Within ωB97X-D3(BJ), gaseous HfCp(NMe2)3⁺ (doublet, cation of: (cyclopentadienyl)tris(dimethylamido)hafnium) is found to have a zero-point energy of 9.017 eV.
gaseous Re(NMe2)⁻ (sextet, anion of: (dimethylamido)rhenium) was studied in ωB97X-D3(BJ), where its zero-point energy equals 2.170 eV.
Within ωB97X-D3(BJ), gaseous CH2FCF2⁺ (singlet, cation of: 1,1,2-trifluoroethyl radical) is found to have a zero-point energy of 1.135 eV, an ω_min (harmonic) of 132 1/cm and a highest normal-mode frequency (harmonic) of 3051 1/cm.
gaseous SnMe3(OMe)⁺ (doublet, cation of: methoxotrimethyltin) was studied in ωB97X-D3(BJ), where its zero-point energy equals 4.030 eV.